DFT results

formula & symmetry & case & method & remark & ionisation energy [eV] \\
\hline
Ta3Zn2N & P4132 & (001) surface, 5.2 Å film & DFT-HSE06 & - & 3.9 \\
ordered AlP0.5As0.5 & Pmn21 & (100)-oriented surface, 7.9 Å thick layer & MS1 & - & 5.9 \\
Sr2V2O7 & - & film, in (110) orientation,, ca. 12 Å thick, in the ordered crystal's own setting, outermost O sites occupied by Se & SOGGA & - & 6.2 \\
MoSSe & - & P substituting for Se in a sheet, 1 in 12 & HISS & - & 6.2 \\
PbSnS2 & P21/c & nanosheet, N = 2 layers & r2SCAN+rVV10 & - & 4.5 \\
InSbSeTe2 & R-3m & nanosheet, thickness 1 layer & HSE06+D3 & doubtful & 5.7 \\
YFeF6 & Fm-3m & (001)-oriented surface, 8.2 Å thick layer & DFT-PBEsol & - & 7.6 \\
SnSiGe2 & P-3m1 & (10-10) surface, 3.6 Å film, hydrogen-capped & DFT-HSE06 & - & 5.1 \\
K2CdSnS4 & I-42m & (001)-oriented surface, 13.4 Å thick layer & DFT-HSE06 & - & 6.4 \\
FrZnI3 & Cmc21 & (010)-oriented surface, 22.1 Å thick layer & DFT-HSE06 & - & 6.6 \\
CsHSe & P21/m & (100)-oriented surface, 9.5 Å thick layer & DFT-r2SCAN & - & 4.3 \\
TaTi2O6 & P42/mnm & (001)-oriented surface, 17.9 Å thick layer & BLYP & - & 3.2 \\
Al2GeS & I-42d & (110)-oriented surface, 3.9 Å thick layer & DFT-r2SCAN & - & 5.4 \\
In2B2PAs3 & Cm & (010) surface, 3.7 Å film & DFT-r2SCAN & - & 5.5 \\
Cd2HgTe3 & Pmn21 & (010)-oriented surface, 13.8 Å thick layer & mBEEF & - & 5.6 \\
ordered Ga0.5Al0.5N & Pna21 & (100)-oriented surface, 8.2 Å thick layer & LAK & - & 5.9 \\
monoclinic NaSbS2 & C2/c & (001)-oriented surface, 8.5 Å thick layer & HSEsol & - & 5.1 \\
In2GaP2As & Cm & (010)-oriented surface, 10.2 Å thick layer & DFT-PBEsol & - & 5.1 \\
ordered Ge0.8Si0.2 & C2/m & (100)-oriented surface, slab thickness 17.2 Å, H-passivated & rev-vdW-DF2 & - & 4.6 \\
RbIO3 & Pmn21 & (110) surface, 10.9 Å film & DFT-PBEsol & - & 5.7 \\
Mg2ZnO3 & Cmmm & (010) surface, 19.1 Å film & N12-SX & - & 5.0 \\
Mg3S2Se & Immm & (010)-oriented surface, 7.9 Å thick layer & HISS & - & 5.8 \\
CsScS2 & R3m & (11-20)-oriented surface, 17.2 Å thick layer & DFT-HSE06 & - & 4.3 \\
tetragonal LiYF4 & - & (001)-oriented surface, 10.7 Å thick layer & DFT-HSE06 & - & 10.3 \\
Zn3S2Te & P3m1 & (11-20)-oriented surface, 4.0 Å thick layer & DFT-PBEsol & - & 5.8 \\
Ba2SbSnP & P21/m & (010)-oriented surface, 9.2 Å thick layer & DFT (LDA) & - & 3.7 \\
Pb3TeO4I2 & Amm2 & (010)-oriented surface, 8.6 Å thick layer & HISS+SOC & - & 6.9 \\
MgCoO3 & R-3 & (0001) surface, 9.0 Å film & HISS & - & 10.1 \\
Y2NiZnO6 & R-3 & (11-20) surface, 5.4 Å film & DFT-r2SCAN & - & 6.4 \\
CuC4NH3I & P-1 & nanosheet, N = 2 layers & rev-vdW-DF2 & - & 4.5 \\
MnCO3 & P2/c & (010)-oriented surface, 14.3 Å thick layer & MS-B86bl & not the ground state & 5.3 \\
KCdBiCl6 & P312 & (11-20)-oriented surface, 6.9 Å thick layer & DFT-PBEsol & - & 7.3 \\